Calculated properties

Compound, Space group, System, Theory, Result
intermetallic NbPd2, Immm, "r²SCAN geometry, a < b < c setting", DFT (r2SCAN), ballistic conductance per area (across the (111) plane) 1.01 ×10¹⁵ S/m²
intermetallic Y3Pd4, R-3, relaxed using the r2SCAN functional, r²SCAN + SOC, ballistic conductance per area (across the (0001) plane) 0.316 ×10¹⁵ S/m²; ballistic conductance per area (across the (10-10) plane) 0.281 ×10¹⁵ S/m²; ballistic conductance per area (across the (11-20) plane) 0.282 ×10¹⁵ S/m²; ballistic conductance per area (across the (10-11) plane) 0.306 ×10¹⁵ S/m²
Zr3O, R32, r2SCAN structure, r²SCAN + SOC, ballistic conductance per area (across the (0001) plane) 0.231 ×10¹⁵ S/m²; ballistic conductance per area (across the (10-10) plane) 0.139 ×10¹⁵ S/m²; ballistic conductance per area (across the (11-20) plane) 0.139 ×10¹⁵ S/m²; ballistic conductance per area (across the (10-11) plane) 0.143 ×10¹⁵ S/m²
WCoP (tungsten cobalt phosphide), Pnma, "relaxed using the r2SCAN functional, b the shortest axis and c the longest", LAK, ballistic conductance per area (across the (111) plane) 0.370 ×10¹⁵ S/m²